{"compound": "BaAuAgSnGe", "space_group": "C2", "method": "optPBE-vdW", "remark": "doubtful: the cell and its end members may not have kept one structure", "mixing energy relative to BaAuAgGe2 and BaAuAgSn2 in the I-4m2 structure [meV per atom]": 6.302}
{"compound": "Ba2Au2Ag2Sn3Ge", "space_group": "C2", "method": "r2SCAN meta-GGA", "remark": "doubtful: the cell and its end members may not have kept one structure", "mixing energy relative to BaAuAgGe2 and BaAuAgSn2 in the I-4m2 structure [meV per atom]": -7.712}